Sc4GeAsTe2 (P2/m), Al substituting for As, 1 in 4 by DFT-LDA => electronic DOS in a window of about ±0.4 eV centered on the Fermi energy 0.355 states/eV per atom
Mo2Ru3Co3 (P-6m2), neutral Mo vacancy (site 1 of 2), 24-atom cell by AM05 => electronic DOS in a window of about ±0.4 eV centered on the Fermi energy 1.262 states/eV per atom, near-E$_{F}$ spin polarization -5.64 %, net spin magnetic moment per cell 4.027 Bohr magnetons, max. atomic spin moment m$_{s}$ 0.653 Bohr magnetons